Computed values

ωB97M-V/SMD//B3LYP-D4 run on Ti-O bond breaking by acid hydrolysis (H3O⁺, aqueous) in the Ti(OH)2F-OTi(OH)3 cluster model of TiO2, hydrolytic pathway, 1 M etchant, 3 added explicit waters (remark: this method missed its lab check; includes the metal's uptake of water; the metal may hold too few waters; forms with a further bridge, which can be much lower, were left out) finished: ΔE_elec of the reactant complex vs. separated reactants = -88.0 kJ mol⁻¹, ΔE_elec(TS, Ti–O cleavage) vs. separated reactants = -43.6 kJ mol⁻¹, E_elec(PC) rel. to isolated reactants = -47.7 kJ mol⁻¹
B3LYP-D4/C-PCM with 12 explicit outer waters run on aqueous [WO2(C6H5O3)(OH)(H2O)], octahedral, singlet, ligand bound by 1 carbonyl O and 1 phenolic O; ligand, in any protonation state: maltolate finished: hydrogen-bond number N_HB (donor: outer waters, acceptor: solute) = 5
HSE06 on r2SCAN+rVV10 geometries run on a free-standing (100) film of 6 cation layers cut from antipolar orthorhombic (Pbca) Hf0.5Zr0.5O2, indexed on a 10.0 × 5.2 × 5.1 Å cell, Hf and Zr in alternate planes, 1×2 cell, bare (remark: not checked against measurements) finished: surface energy per unit area (mean of both faces) = 1.84 J m⁻², relative energy with the bulk monoclinic (P21/c) phase set to zero = 563.9 meV per cation, energy of the uncleaved crystal above the bulk monoclinic phase (space group P21/c) = 55.4 meV per cation, absolute difference in E_vac between the top and bottom surfaces = 0.00 eV
transition-state theory on r2SCAN+rVV10 run on amorphous Al2O3 surface with an OH density of 7.2 nm⁻², reaction O-[C6H15Si]* + MoO2Cl2 → O-MoOCl2(O[C6H15Si])* at a full inhibitor layer of butyl(dimethylamino)dimethylsilane (bound by SiMe2(nBu)(NMe2) + H* → SiC6H15* + C2H7N; 2.7 per nm²), less one molecule per cell,, 1.11 nm² surface unit cell, gas-phase pressure of 10 Pa (remark: not checked against measurements; an unconfirmed saddle; one patch of a glass that a learned potential made; the reference layer relaxed to a lower form; the slab has a lower form; with estimated vibrations) finished: log10 of the first-order pre-exponential factor for reaction of the adsorbed species in s⁻¹ at 400 °C = 13.2, log10 of the forward rate constant from the adsorbed state (s⁻¹) at 400 °C = 3.7
HSE06 on r2SCAN geometries run on InGaZnO4 (amorphous, low density, 5.24 g/cm³), Ga atom (with a share of the trapped electrons; neighbours O at 1.84, 1.88 and 1.89 Å; nearest metal Zn at 2.56 Å; 1.67 Å from the defect) at an O vacancy holding one H (charge -1; as H on metal; the missing O was bonded to 1 Ga and 2 Zn; nearest metals Zn at 1.3 Å, Zn at 1.6 Å, Ga at 1.7 Å, In at 3.1 Å and Zn at 3.5 Å) (remark: such values missed their lab check; a learned potential made the glass; metals trap two of the electrons, and in HSE06 such forms are almost never as stable as charge +1) finished: C_Q (e²qQ/h) of ⁷¹Ga = -8.6 MHz, η (EFG) = 0.54
r2SCAN + transition-state theory with a kT/h prefactor run on an O vacancy near the interface of SiO2 on relaxed Si0.25Ge0.75(001), 0.1 Å into the Si0.25Ge0.75 from interface 1, total charge 0, reaction: Si-Si + H2 → Si-H + H-Si (remark: one path at one site in one model; the reactants have a lower arrangement; not checked against measurements) finished: log10(k_f/s⁻¹) with zero-point energy correction at 125 °C = -5.1, log10(k_f/s⁻¹) with zero-point energy correction at 400 °C = 2.5
ωB97M-V//ωB97X-D3(BJ) run on gaseous SnMe3(OH), name: hydroxotrimethyltin (remark: the ion is at best metastable) finished: fraction of the relaxed anion's excess-electron orbital outside the occupied free-atom shells = 8 %, root-mean-square radius of the excess electron's orbital at the optimized anion geometry = 2.4 Å
DFT-HSE06 run on interstitial H near the interface of amorphous Al2O3 on amorphous InGaZnO4, 0.8 Å into the amorphous InGaZnO4 from interface 1, bonded to 1 O at charge +1, bonded to 1 Ga + 1 Zn at charge -1 (remark: one site in one model) finished: net spin polarization N↑ − N↓ in charge state -1 = 0.00 μ_B, closest-neighbor bond length of the H atom, to Ga, charge state -1 = 1.562 Å, q_IAO(H), charge state -1 = -0.22 e
r2SCAN+rVV10 run on clean (111) facet of Cu, reaction OctPO3H2 → C8H18O3P* + H* (by O-H scission; OctPO3H2 = octylphosphonic acid), 1.48 nm² supercell (remark: this method missed its lab check on barriers; crowded by its periodic images) finished: activation energy from the adsorbed state = 0.64 eV, transition-state energy relative to the separated reactants = -1.22 eV
LC-ωPBE-D3(BJ)/SMD//B3LYP-D4 run on hydrolytic Si–O cleavage facilitated by aqueous H2PO4⁻ in a Si(OH)3-OSiH3 cluster representing SiO2, with 3 extra explicit water molecules and 1 M etchant, via an associative route other than the lowest route identified (remark: this method missed its lab check) finished: ΔG‡ at 25 °C (maximum rise in G from the reactants or any prior minimum) = 68.3 kJ mol⁻¹
PBE0-D3(BJ) run on gaseous Al(CH2CHCH2)Cl2 finished: r(Al–C) between the central atom and the ligand = 1.942 Å, r(Al–Cl) between the central atom and the ligand = 2.092 Å, q_IAO(Al) of the central atom = 1.06 e, q_Bader of the central Al = 2.37 e
r2SCAN+rVV10 run on bare TiN(100) slab, inhibitor layer of butanoic acid (bound by nPrCOOH → C4H7O2* + ½ H2), in-plane cell area 1.78 nm², areal density of 0.6 molecules/nm² (remark: its electronic state is in doubt) finished: covered area fraction (van der Waals spheres) = 0.15, widest opening diameter = 12.2 Å, mean top-atom height of the adsorbed molecules above the surface = 5.4 Å
DFT (LDA) run on wurtzite ZnO with 8.33% Ca on the cation sublattice, (0001) film, equibiaxial strain 0%, one SQS realization, cell contents Zn44Ca4O48 (remark: not checked against measurements) finished: c-axis longitudinal speed of sound under open-circuit conditions = 6.31 km s⁻¹
LAK + Boltzmann transport with a constant relaxation time run on PtTiSi [No. 62], relaxed using the r2SCAN functional, b the shortest axis and c the longest (remark: the same calculation in r2SCAN missed its lab check on Hall coefficients for a constant mean free path; a component's sign depends on the scattering that is assumed) finished: ordinary Hall coefficient for B ∥ a and ω_cτ ≪ 1 at 295 K (R_H < 0 for electrons) = -32.4 ×10⁻¹⁰ m³/C, ordinary Hall effect (OHE) coefficient in a weak b-axis magnetic field at 295 K (negative for electrons) = 50.8 ×10⁻¹⁰ m³/C, ordinary weak-field Hall coefficient at 295 K with the field along the c axis (negative for electron-like carriers) = -0.360 ×10⁻¹⁰ m³/C, 295 K ordinary Hall coeff. (low field, avg. over directions, − for electrons, + for holes) = 6.02 ×10⁻¹⁰ m³/C
RPBE run on Ir [No. 225], sheared along [100] on (001), cell otherwise free to relax (remark: past the first instability in r2SCAN) finished: Cauchy shear stress τ under 12.2% shear deformation = 23.5 GPa, Cauchy shear stress τ under 14% shear deformation = 24.0 GPa, Cauchy shear stress τ under 15.8% shear deformation = 23.4 GPa, Cauchy shear stress τ under 17.5% shear deformation = 21.5 GPa
scalar-relativistic r2SCAN run on an isolated pair of neutral Lu and Au atoms, lowest electronic state found, classical scattering by the repulsive part of the potential, by centre-of-mass energy (remark: not checked against measurements) finished: cross section for momentum transfer at an energy of 100 eV = 5.33 Å², cross section for momentum transfer at an energy of 300 eV = 3.57 Å², cross section for momentum transfer at an energy of 1000 eV = 2.16 Å², cross section for momentum transfer at an energy of 3000 eV = 1.28 Å²